Simulation summary

HSE06 run on RaAg2SiS4 (I222) finished: computed band gap = 2.06 eV